Crystal	Space group	Case	Theory	Remark	Result
gaseous SeO2Cl2	-	name: dichlorodioxoselenium	G0W0@ωB97X-D3(BJ)//ωB97X-D3(BJ)	-	binding energy of occupied level 1 counted down from the HOMO, degenerate levels counted once 12.3 eV; binding energy of occupied level 2 counted down from the HOMO, degenerate levels counted once 12.4 eV; binding energy of occupied level 3 counted down from the HOMO, degenerate levels counted once 12.7 eV; binding energy of occupied level 4 counted down from the HOMO, degenerate levels counted once 13.1 eV; binding energy of occupied level 5 counted down from the HOMO, degenerate levels counted once 13.1 eV; binding energy of occupied level 6 counted down from the HOMO, degenerate levels counted once 13.7 eV
α-quartz GeO2	P3121	F dopant on an O site neighboring a F dopant on an O site (F_O–F_O), charge -1, spin 1/2, about C1 symmetry, nucleus: O with 2 Ge at 1.72 to 1.82 Å, 1.82 Å from the atom with the most spin, the lower in isotropic coupling's size of 2 such	DD-PBE0 on HSE06 geometries	this charge is never the stable one	¹⁷O isotropic hyperfine coupling constant -85.8 MHz; axial component of the ¹⁷O hyperfine tensor, (A∥ − A_iso)/2 -8.73 MHz; electric quadrupole interaction constant eQV_zz/h of O-17 -7.22 MHz; Voronoi atomic spin population ρ 0.058 electrons
Si_2O≡Si dangling bond near the Si(001)/SiO2 interface	-	1.2 Å into the Si from interface 1, total charge 0, reaction: Si-H → bare Si + H on a nearby anion	HISS + transition-state theory with a kT/h prefactor	one path at one site in one model; the products have a lower arrangement; the same calculation in HSE06 missed its lab check	log10 of the ZPE-corrected reverse rate constant in s⁻¹ at 125 °C 8.5; log10 of the ZPE-corrected reverse rate constant in s⁻¹ at 400 °C 10.5
a-Al2O3/a-SiO2 stack	-	Al atom (bonded to 1 H at 1.65 Å and 3 O at 1.71 to 1.74 Å; bonded to the added H; 2.3 Å into the amorphous Al2O3 from the interface) at an O vacancy with added 2 H (charge +2; 3.0 Å into the amorphous Al2O3 from the interface) in a stack	r²SCAN ΔSCF on HSE06 geometries	atoms' shifts narrowly missed their lab check; one small model of the interface; the frozen core made Al's shifts 12% off in test molecules	ΔEB(Al 2p) referenced to the average line position inside the a-Al2O3 layer without the defect 0.47 eV
In atom inserted into amorphous Ni55W45	-	relaxation started from the biggest holes in the network, averaged over sites	DFT (r2SCAN)	not checked against measurements; a learned potential made the glass	dissolution energy relative to bulk In 0.65 eV
adsorbate-free Al(111) surface	-	ordered monolayer of the sulfonic acid C10H5F17O3S (R-SO3H → RSO3* + ½ H2, R = 1H,1H,2H,2H-perfluorodecyl)	rev-vdW-DF2	this kind of calculation missed its lab check	grafting density giving the lowest per-molecule energy (of 2.42, 2.9 and 3.63) 3.63 molecules/nm²
2H-MoS2 (P63/mmc) with Zr on 2% of the Mo sites (3.7×10²⁰ cm⁻³)	-	bulk layered crystal, periodic array of neutral dopants, at the undoped r2SCAN+rVV10 lattice, no spin-orbit coupling	r²SCAN on r²SCAN+rVV10 geometries	not checked against measurements; its carriers just fill a band of the ordered array, and might be free in a random alloy	height of the K conduction valley above the conduction band minimum, undoped host 0.064 eV; shift on doping of the K conduction valley relative to the conduction band minimum 0.007 eV
adsorbate-free Ge(100) with tilted dimers in a p(2×2) arrangement	-	band of the symmetric C-H stretch of CH3 bonded to N (the higher in wavenumber of 2 such; 2 modes per cell) at the reacting site after the step Hf(NEtMe)4 → Hf(NEtMe)3* + NEtMe*, A_cell = 1.3 nm²	r²SCAN+rVV10	not checked against measurements; the product may have lower forms	IR band intensity per simulation cell (electric field along the surface normal) 25 km/mol
gas-phase protolysis Ru(acac)2(CO)2 + HI → Ru(acac)I(CO)2 + Hacac	-	Hacac: acetylacetone (enol), acac: acetylacetonate	ωB97M-V//ωB97X-D3(BJ)	this method missed its lab check on transition metals' reaction enthalpies	ΔH of reaction at 298 K 33.5 kJ mol⁻¹; ΔG_rxn (100 °C, 1 bar) 14.5 kJ mol⁻¹; ΔG_rxn (200 °C, 1 bar) 9.0 kJ mol⁻¹; ΔG_rxn (300 °C, 1 bar) 3.5 kJ mol⁻¹; ΔG_rxn (400 °C, 1 bar) -1.8 kJ mol⁻¹
the aqueous cleavage of the Ti-O bond of Ti(OH)F2-OTi(OH)3 (a cluster model of TiO2) by H3PO4	-	3 further explicit waters, etchant at 1 mol/L, a path on which the metal first binds the new group	ωB97M-V/SMD//B3LYP-D4	this method missed its lab check; includes the metal's uptake of water; the metal may hold too few waters; forms with a further bridge, which can be much lower, were left out	electronic complexation energy (reactant complex minus separated reactants) -110.0 kJ mol⁻¹; electronic energy of the first transition state (Ti-O bond formation) relative to the separated reactants -102.3 kJ mol⁻¹; electronic energy ΔE of intermediate 1 (bond unbroken, new ligand other than H₂O on the metal centre) with respect to the free reactants -148.0 kJ mol⁻¹; ΔEel(TS2, Ti–O formation) vs. separated reactants -120.2 kJ mol⁻¹; electronic energy of the second reaction intermediate referenced to the free reactants (before bond cleavage, metal bearing a new non-water ligand) -147.5 kJ mol⁻¹; relative electronic energy of TS3 (transfer of 2 H, separated reactants = 0) -86.7 kJ mol⁻¹
baddeleyite (ZrO2)	-	Tc dopant on a Zr site (Tc_Zr), charge 0, spin 3/2, about C1 symmetry, nucleus: Zr with 7 O at 2.06 to 2.29 Å, 3.36 Å from the atom with the most spin	hybrid DFT (HSE06)	-	Voronoi atomic spin population ρ 0.007 electrons; s-projected spin magnetization within the atom's PAW sphere 0.003 electrons; integrated p spin density inside the atomic PAW sphere 0.001 electrons; Nd↑ − Nd↓ in the atom's PAW sphere 0.004 electrons
polar orthorhombic Hf0.5Zr0.5O2 whose cation sites are 6.25% Al and 3.12% Ti, with 1.56% of the O sites vacant to compensate	-	zero stress, one Zr15Hf14Al2TiO63 SQS supercell, coherent switching, oxygen moving across the cation planes, Pbcm pathway	HSE06 on r²SCAN+rVV10 geometries	-	calculated Eg (at the transition state) 4.71 eV
F-decorated O vacancy near the Al2O3 interface on the In-terminated InP(001) surface	-	0.1 Å into the amorphous Al2O3 from interface 1, the upper cation-terminated (001) face of InP against Al2O3	DFT (r2SCAN)	one site in one model; includes a wider rearrangement of the stack; not checked against measurements	binding energy of F relative to an interstitial F 5.8 Å into the amorphous Al2O3, EF at the InP midgap (positive = bound) 2.67 eV; F dissociation energy to an interstitial site 5.8 Å into a-Al2O3, EF at the InP CBM (positive if bound) 1.67 eV
m-HfO2	-	Ta dopant on a Hf site neighboring a N dopant on an O site (Ta_Hf–N_O), charge +1, spin 1/2, on the O site with 3 Hf at a mean 2.08 Å, about C1 symmetry, nucleus: O with 1 Ta at 1.94 Å and 2 Hf at 2.14 to 2.22 Å, 2.66 Å from the atom with the most spin	r²SCAN on HSE06 geometries	this charge is never the stable one; in a test radical the isotropic part was over 25% off the all-electron value	¹⁷O isotropic hyperfine coupling constant -17.8 MHz; axial component of the ¹⁷O hyperfine tensor, (A∥ − A_iso)/2 -10.9 MHz
bare CoSi2(111), ending in a Si-Co-Si trilayer	-	surface Co atom (bonded to 7 Si, and to W of the adsorbate; 0.3 Å below the adsorbate-free surface's top heavy atom) beside reacted WCl6 (split into Cl5W (on Co and Si) and Cl (on Si)), coverage 0.91 per nm²	RPBE ΔSCF on r²SCAN+rVV10 geometries	its lab check passed, but had no case like this; other products may be lower	Co 2p3/2 BE shift from the substrate signal 0.28 eV
hydroxylated wurtzite ZnO(0001), with 5.6 bridging OH per nm²	-	O atom (bonded to C, and to Zn of the surface; O-C 1.30 Å, O-surface Zn 2.07 Å) of intact adsorbed Mo(CO)6, coverage 0.92 per nm²	PBEsol ΔSCF on r²SCAN+rVV10 geometries	its lab check passed, but had no case like this; the slab has an unscreened polarization field; the slab's own field lowers the top's lines by roughly 0.2 eV against the substrate's; a bond of the surface opens	BE(O 1s) relative to E_vac of the surface prior to adsorption (single-line experimental calibration) 534.14 eV; O 1s BE shift from the substrate signal 0.61 eV
5-layer stack of BN in Ab Ca Bc Ab Ba stacking	-	stacking written from the bottom layer up, anion sites capitalized	rev-vdW-DF2	not checked against measurements; this method probably binds layers somewhat too strongly	interlayer adhesion energy per interface 21.28 meV/Å²
H interstitial defect near the SiO2–GaN(1-100) interface	-	within amorphous SiO2, 3.3 Å off interface 1, attached to 1 O in charge state q = +1, to 1 Si in charge state q = -1	TASK	one site in one model; its depth differs with its charge; the same calculation in HSE06 missed its lab check	U_eff = E(q+1) + E(q−1) − 2E(q) at q = 0 -3.45 eV
the reaction Si2H6* → 2 SiH3* on Si/Ti-terminated Ti5Si3(0001)	-	-	r²SCAN+rVV10//rev-vdW-DF2	the same calculation in rev-vdW-DF2 missed its lab check; run without spin, with rev-vdW-DF2's change with spin added; the program warned about an electronic state; it probably has a faster way to split; no saddle, as the path falls straight to the products; the top lies below the separated reactants or products	barrier along the proposed path, relative to the adsorbed reactant -0.06 eV; Ea,app along the proposed path (gas-phase reactant as reference) -2.72 eV
3C-SiC	-	S–vacancy pair moving on the Si sublattice, path: the lowest for long-range travel, charge 0	DFT (PBEsol)	not checked against measurements	lowest principal component of the activation elastic dipole tensor, transition state minus the orientation average of the ground state (positive if the crystal expands) -10.1 eV; ΔP2 (ΔP1 ≤ ΔP2 ≤ ΔP3), principal values of the saddle-point elastic dipole minus the orientation-averaged ground-state dipole, positive = expansive 0.9 eV; largest principal value of the saddle-point elastic dipole tensor relative to the orientationally averaged ground-state dipole tensor (positive for lattice expansion) 14.7 eV
amorphous phase of In-Ga-Zn-O with 1:3:2 cation stoichiometry	-	Zn atom (bonded to 5 O; 2.56 Å from the defect) at interstitial H (charge -1; as a hydroxyl; nearest metals Ga at 2.5 Å, Zn at 2.5 Å, Zn at 2.6 Å, Ga at 2.7 Å and In at 2.9 Å)	DFT (r2SCAN)	not checked against measurements; a learned potential made the glass; metals trap two of the electrons, and in HSE06 such forms are almost never as stable as charge +1; includes a lasting rearrangement of the glass; without the cell's charged background, about 0.2 eV higher per unit of positive charge; with the core hole its sign may differ	initial-state Zn 1s core-level shift (CLS) from the mean Zn binding energy in the defect-free film -0.20 eV; ΔEB(Zn 1s, initial state) with respect to the same site in the defect-free cell 0.12 eV
Ta2C	P-3m1	interstitial O (O_i) diffusion, in the (001) plane, along the fastest axis	RPBE + harmonic transition-state theory on rescaled r²SCAN geometries and vibrations	not checked against measurements; one saddle of the network is mostly a move of host atoms, with an assumed prefactor	log10 of the diffusion coefficient in m²/s at 100 °C -27.2; log10 of the diffusion coefficient in m²/s at 400 °C -17.8; log10 of the diffusion coefficient in m²/s at 800 °C -13.6; Arrhenius activation energy Ea of diffusion at 400 °C 1.54 eV; common logarithm of the diffusion frequency factor D₀ in m²/s at 400 °C -6.3
ZnSnO3 (amorphous)	-	one H2O molecule	r²SCAN+rVV10	not checked against measurements; a learned potential made the glass; for the intact gas, which may also react with the glass; in some cells the energy may include a settling of the glass, or a lower site may be missing	insertion energy at the most favorable site (from the gas phase, negative when bound, median across 3 cells) -0.59 eV; energy of solution from the free gas into the most stable site, zero-point energy included (negative if bound, median of 3 simulation cells) -0.46 eV
GaN	-	Cd dopant on a Ga site neighboring a Be dopant on a Ga site (Cd_Ga–Be_Ga), lowest-energy structure taken separately for each charge	hybrid DFT (HSE06)	the pair may not be bound; not checked against measurements	trap level Et − Ev (-/2-) 1.23 eV; pressure dependence of the (-1/-2) level above EV, d(ET − EV)/dP 4 meV/GPa; pressure coefficient of the (-1/-2) transition level relative to the conduction band, as depth below the CBM 34 meV/GPa